Simulation summary

crystal  space group  case  method  E_vac − EF [eV]
titanium monosulfide (TiS)  P6_3/mmc  (10-10) facet, thickness t = 13.8 Å  DFT-LDA  4.26
TiHf2CN2(001)  I4/mmm  thickness t = 6.9 Å  DFT-LDA  2.77